Formula & Symmetry & System & Method & Substitutional energy [eV] \\
\hline
W$_3$Mo$_3$Al$_2$ & No. 25 & substitutional silicon on the aluminum site (site 1 of 2), 1 in 8 & r2SCAN+SOC & -0.15 \\